Ba4Zn4P2BiSbO2 (space group #1) / DFT (r2SCAN) / heat of formation -1.28 eV/atom
LaAlB2O6 (space group #148) / hybrid DFT (HSE06) / heat of formation -3.03 eV/atom
barium palladium germanide BaPdGe2 (space group #166) / hybrid DFT (HSE06) (remark: doubtful: it includes the strain energy of another functional's geometry) / heat of formation -0.71 eV/atom
Au-Al compound AuAl (space group #193) / MACE-MPA-0 (machine-learned potential) / heat of formation -0.29 eV/atom [experiment: AuAl (phase not stated): formation enthalpy -18.5 kcal/mol (298 K)]